DFT results

Calculations on CoSi₂ (cobalt disilicide) [Fm3̄m, No. 225] (C1 (fluorite) structure, balanced biaxial tensile strain in (111), out-of-plane lattice spacing relaxed) with r2SCAN meta-GGA (remark: past the first instability in r2SCAN) yield an energy relative to the unstrained crystal at 18% in-plane biaxial strain of 660.7 meV/atom, an energy relative to the unstrained crystal at 20% in-plane biaxial strain of 775.3 meV/atom, an energy relative to the unstrained crystal at 22% in-plane biaxial strain of 890.3 meV/atom and an energy relative to the unstrained crystal at 24% in-plane biaxial strain of 1004.5 meV/atom.
With r2SCAN meta-GGA, we obtain for LiNbO₃ (lithium metaniobate) [R3c, No. 161] (LiNbO₃-type crystal, 1D strain normal to (101̄0), transverse cell dimensions held constant) an elastic strain energy per atom under a tensile strain of 1.2% of 0.8 meV/atom, an elastic strain energy per atom under a tensile strain of 3% of 5.1 meV/atom, an elastic strain energy per atom under a tensile strain of 6% of 19.2 meV/atom, an elastic strain energy per atom under a tensile strain of 7.5% of 28.6 meV/atom and an elastic strain energy per atom under a tensile strain of 8.2% of 33.2 meV/atom.
Calculations on CaF₂ (calcium difluoride) [Fm3̄m, No. 225] (fluorite lattice, pulled along [100], free to deform laterally and in shear) with r2SCAN meta-GGA yield an elastic strain energy per atom under a tensile strain of 1% of 0.6 meV/atom, an elastic strain energy per atom under a tensile strain of 2.5% of 3.8 meV/atom, an elastic strain energy per atom under a tensile strain of 5% of 15.0 meV/atom, an elastic strain energy per atom under a tensile strain of 7.5% of 33.0 meV/atom and an elastic strain energy per atom under a tensile strain of 10% of 57.6 meV/atom.
Calculations on Pt (platinum) [Fm3̄m, No. 225] (sheared along [110] on (001), cell otherwise free to relax) with r2SCAN meta-GGA (remark: a lower, probably false magnetic state was set aside; past the first instability in r2SCAN) yield a strain energy at 17.5% shear strain of 48.5 meV/atom.
Calculations on PtAl₂ (platinum dialuminide) [Fm3̄m, No. 225] (fluorite lattice, pulled along [111], free to deform laterally and in shear) with r2SCAN meta-GGA yield an elastic strain energy per atom under a tensile strain of 1% of 0.7 meV/atom, an elastic strain energy per atom under a tensile strain of 2.5% of 4.3 meV/atom, an elastic strain energy per atom under a tensile strain of 5% of 16.4 meV/atom, an elastic strain energy per atom under a tensile strain of 7.5% of 35.7 meV/atom, an elastic strain energy per atom under a tensile strain of 10% of 60.5 meV/atom and an elastic strain energy per atom under a tensile strain of 12.5% of 89.5 meV/atom.
With r2SCAN meta-GGA, we obtain for WSi₂ (tungsten silicide) [I4/mmm, No. 139] (C11b-type, [110] compression, transverse and shear stresses relaxed) (remark: past the first instability in r2SCAN) a stored elastic energy at 16% strain in compression of 687.0 meV/atom, a stored elastic energy at 17.4% strain in compression of 817.5 meV/atom, a stored elastic energy at 18% strain in compression of 873.7 meV/atom, a stored elastic energy at 19% strain in compression of 969.1 meV/atom and a stored elastic energy at 20% strain in compression of 1060.3 meV/atom.
Calculations on WC (tungsten monocarbide) [P6̄m2, No. 187] (WC-type crystal, [101̄0] tensile test, cell otherwise free to relax) with r2SCAN meta-GGA yield an elastic strain energy per atom under a tensile strain of 1% of 2.1 meV/atom, an elastic strain energy per atom under a tensile strain of 2.5% of 12.7 meV/atom, an elastic strain energy per atom under a tensile strain of 5% of 49.0 meV/atom, an elastic strain energy per atom under a tensile strain of 7.5% of 105.7 meV/atom, an elastic strain energy per atom under a tensile strain of 10% of 180.5 meV/atom and an elastic strain energy per atom under a tensile strain of 12.5% of 270.2 meV/atom.
Calculations on W (wolfram) [Im3̄m, No. 229] (compressive loading in the [110] direction, uniaxial stress state) with r2SCAN meta-GGA yield a stored elastic energy at 11.2% strain in compression of 267.8 meV/atom, a stored elastic energy at 12% strain in compression of 300.2 meV/atom, a stored elastic energy at 12.5% strain in compression of 321.7 meV/atom, a stored elastic energy at 13% strain in compression of 342.6 meV/atom and a stored elastic energy at 14% strain in compression of 380.4 meV/atom.
With r2SCAN meta-GGA, we obtain for an ordered alloy formed by replacing 1 out of every 8 Al atoms with Si in AlN (aluminium nitride) [P6₃mc, No. 186] (wurtzite, charge-neutral Al₇SiN₈ supercell, space group P3m1, (101̄0)[1̄21̄0] shear, other stress components relaxed) a strain energy at 1.4% shear strain of 0.8 meV/atom, a strain energy at 3.5% shear strain of 4.8 meV/atom, a strain energy at 7% shear strain of 18.7 meV/atom, a strain energy at 10.5% shear strain of 40.9 meV/atom, a strain energy at 14% shear strain of 70.1 meV/atom and a strain energy at 17.5% shear strain of 105.2 meV/atom.
Calculations on an ordered alloy with Al on 1 of 6 Ga sites in GaN [P63mc] (wurtzite structure, neutral Ga5AlN6 cell of symmetry P31m, in shear on (10-10) along [-12-10], other stresses relaxed) with r2SCAN meta-GGA yield a strain energy at 21% shear strain of 162.5 meV/atom, a strain energy at 24.5% shear strain of 212.4 meV/atom, a strain energy at 28% shear strain of 264.0 meV/atom and a strain energy at 31.5% shear strain of 315.3 meV/atom.
With r2SCAN meta-GGA, we obtain for TiSi2 [Fddd] (C54 structure, axes b < a < c, in tension along [010], other stresses relaxed) an elastic strain energy per atom under a tensile strain of 1% of 1.4 meV/atom, an elastic strain energy per atom under a tensile strain of 2.5% of 8.4 meV/atom, an elastic strain energy per atom under a tensile strain of 5% of 31.3 meV/atom, an elastic strain energy per atom under a tensile strain of 7.5% of 66.0 meV/atom, an elastic strain energy per atom under a tensile strain of 10% of 110.1 meV/atom and an elastic strain energy per atom under a tensile strain of 12.5% of 161.4 meV/atom.
With r2SCAN meta-GGA, we obtain for GaAs (gallium monoarsenide) [F4̄3m, No. 216] (one-dimensional strain normal to (100), laterally clamped) an elastic strain energy per atom under a tensile strain of 18% of 225.6 meV/atom, an elastic strain energy per atom under a tensile strain of 21% of 296.7 meV/atom, an elastic strain energy per atom under a tensile strain of 24% of 373.6 meV/atom, an elastic strain energy per atom under a tensile strain of 27% of 455.1 meV/atom, an elastic strain energy per atom under a tensile strain of 30% of 539.4 meV/atom and an elastic strain energy per atom under a tensile strain of 33% of 625.2 meV/atom.